Computed values

At the r2SCAN level, N on Se's site next to Nb on W's site in 2H-WSe2 (P63/mmc) (2H polytype, at the measured lattice, charge 0) shows a Se Bader charge (mean of 2 atoms, 4.2 Å from defect centre) of -0.55 e and a net atomic charge from Bader analysis for one W atom 4.2 Å from the center of the defect of 1.10 e.